Computed values

compound  space group  system  method  remark  result
Mo$_{2}$N(001) slab (β phase, Mo/N termination) with Mo(NH$_{3}$)F adsorbed  -  -  r2SCAN+rVV10//rev-vdW-DF2  the same calculation in rev-vdW-DF2 missed its lab check  E$_{form}$ using solid Mo and HF, NH$_{3}$ and H$_{2}$ gases as references -1.22 eV
hafnium oxide  Pca2$_{1}$  aluminum substituting for hafnium, charge 0, spin 1/2, about C1 symmetry, nucleus: O with 1 Al at 1.97 Å and 2 Hf at 2.36 to 2.44 Å, with the most spin  HSE06  a lower, rearranged state exists; the electron may be partly the host's own  principal component of A(¹⁷O) with the smallest absolute value 72.9 MHz; ¹⁷O HFC principal value A$_{ii}$ (second largest in magnitude) 73.1 MHz; largest-magnitude principal value of the ¹⁷O hyperfine tensor -298 MHz; core-polarisation term of the isotropic ¹⁷O HFCC 106 MHz
B1 titanium carbide  -  rhenium substituting for titanium  r²SCAN  not checked against measurements  elastic dipole P, with P$_{ij}$ = P δ$_{ij}$ (positive for expansion of the host) -2.8 eV
reduced-density amorphous InGaZnO$_{4}$ (ρ = 5.24 g cm⁻³)  -  O atom (bonded to 2 Ga and 1 Zn; 3.84 Å from the defect) at interstitial H (charge +1; as a hydroxyl; nearest metals Ga at 2.5 Å, Zn at 2.7 Å, In at 2.9 Å, Ga at 3.0 Å and In at 3.0 Å)  r²SCAN  not checked against measurements; a learned potential made the glass; without the cell's charged background, about 0.2 eV higher per unit of positive charge; with the core hole its sign may differ  O 1s XPS binding energy shift (initial-state approximation) referenced to the mean of all O sites in the defect-free film 0.40 eV; ΔE$_{B}$(O 1s, initial state) with respect to the same site in the defect-free cell 0.06 eV
diamond cubic Si  Fd-3m  Sb on Si's site next to interstitial C, charge 0, spin 1/2, about Cs symmetry, nucleus: Si with 4 Si at 2.34 to 2.36 Å, 5.69 Å from the atom with the most spin, mean of 2 alike  HSE06  -  integrated spin magnetization in the atom's Voronoi volume 0.011 electrons; s-orbital spin population in the atom's PAW sphere 0.002 electrons; N$_{p}$↑ − N$_{p}$↓ in the atom's PAW sphere 0.003 electrons; N$_{d}$↑ − N$_{d}$↓ in the atom's PAW sphere 0.001 electrons
4H-silicon carbide  P6$_{3}$mc  complex of nitrogen substituting for carbon and oxygen substituting for carbon, 4H polytype, charge 0, spin 1/2, on the hexagonal site of C and the quasi-cubic site of C, about Cs symmetry, nucleus: Si with 2 C at 1.87 Å and 1 Si at 2.47 Å, with the most spin  HSE06  this charge is never the stable one; the isotropic part lacks core polarization  isotropic hyperfine constant a(²⁹Si) -680 MHz; anisotropic ²⁹Si hyperfine constant b (A∥ = a + 2b) -59.3 MHz
Si substituting for Al at the Σ5 (310)[001] symmetric tilt grain boundary in CsCl-type IrAl  -  one solute atom per 0.85 nm²  PBEsol  not checked against measurements  E$_{seg}$ at the most stable segregation site, relative to a substitutional site in bulk IrAl (negative if bound) -0.75 eV
hydrogen interstitial defect in amorphous In-Ga-Zn oxide of metal composition In:Ga:Zn = 3:1:2  -  -  HISS  a learned potential made the glass; the activation energy is too high, to judge by measurements  spread (σ) between samples of the long-range migration energy barrier from the most stable site, charge +1 0.16 eV
the gas-phase dissociative electron attachment e⁻ + B(CF3)Cl2 → BCl2⁻ + CF3  -  -  CCSD(T)//ωB97X-D3(BJ)  not checked against measurements  thermodynamic threshold (T = 0 K) 2.88 eV
second transition state in the aqueous cleavage of the Ge-N bond of Ge(OH)3-NH2 (a cluster model of the oxidised surface of a nitride of Ge) by HCl  -  3 further explicit waters, etchant at 1 mol/L, its parts already together, associative path; at this point: Ge-N breaks  ωB97M-V/SMD//B3LYP-D4  -  Wiberg bond index of the Ge–N bond to the leaving group 0.10; central Ge atomic charge (IAO) 1.60 e; intrinsic atomic orbital (IAO) charge of the departing nitrogen -0.84 e
one added water molecule (whole or as two hydroxyls) in amorphous In-Zn oxide (In:Zn = 1:5)  -  average over sites adjacent to voids  DD-PBE0  a learned potential made the glass; not checked against measurements, and a related check on crystals missed  energy of the dissociated state (two OH groups) relative to the molecular state -0.93 eV
the reaction TiF4* → TiF3* + F* on Al-terminated Al3Ti(110)  -  -  harmonic transition-state theory on optB88-vdW//rev-vdW-DF2  the same calculation in rev-vdW-DF2 missed its lab check on barriers  200 °C forward rate constant, log10(k/s⁻¹) 2.6; 300 °C forward rate constant, log10(k/s⁻¹) 4.5; 400 °C forward rate constant, log10(k/s⁻¹) 5.9; log10(k$_{rev}$/s⁻¹) at 300 °C, per site at unit coverages 11.2; log10 of the reactive sticking probability at 300 °C 0.0
adsorbate-free Cu (111) facet  -  Al atom (in C3H11AlN; bonded to 2 H and N, and to 3 Cu of the surface) of reacted AlH3(NMe3) (split into C3H11AlN (on Cu) and H (on Cu)), θ = 1.14 nm⁻²  RPBE ΔSCF on r2SCAN+rVV10 geometries  its lab check passed, but had no case like this; its calibration, in a metal, may not carry over; other products may be lower  E$_{B}$(Al 2p3/2) (E$_{F}$ = 0, calibrated to one experimental line) 73.02 eV
reaction 5 Al(CH3CH(CH2)CH3)3(g) + 2 Co(CO)3(NO)(g) → Co2Al5(s) + 15 CH3C(CH2)CH3(g) + 6 CO(g) + 15/2 H2(g) + 2 NO(g)  -  -  optB88-vdW//rev-vdW-DF2  this method missed its lab check, putting depositions too far uphill  electronic contribution to the reaction energy 15.33 eV; thermodynamic driving force as ΔG of reaction at 200 °C, each gas at 1 bar -3.34 eV; thermodynamic driving force as ΔG of reaction at 300 °C, each gas at 1 bar -6.69 eV; thermodynamic driving force as ΔG of reaction at 400 °C, each gas at 1 bar -10.04 eV
(101) face of alpha-cristobalite SiO$_{2}$ carrying 4.9 hydroxyls per square nanometre as single silanols  -  C atom (in C2H7NSi; bonded to 3 H and N; one of 2 alike) of the adsorbed product of the step O-SiH(NMe2)2* + H → O-SiH(NMe2)* + HNMe2 (earlier: SiH(NMe2)3 binds at O-H and loses NMe2 as HNMe2), θ = 0.61 nm⁻²  r2SCAN ΔSCF on r2SCAN+rVV10 geometries  not checked against measurements; the product may have lower forms  C 1s BE shift relative to C coordinated to 3 H and one N in tris(dimethylamino)silane (TDMAS) vapor 0.24 eV; initial-state C 1s binding-energy shift vs. C bound to 3 H and N in gas-phase tris(dimethylamino)silane (TDMAS) 0.89 eV; final-state (screening) part of the C 1s shift (relative to C bonded to 3 H and N in gaseous SiH(NMe2)3) -0.65 eV
gas-phase dissociation SiMe2(OEt)⁺ → SiMe(OEt)⁺ + CH3  -  -  ωB97M-V//ωB97X-D3(BJ)  not checked against measurements  dissociation energy at 0 K 4.16 eV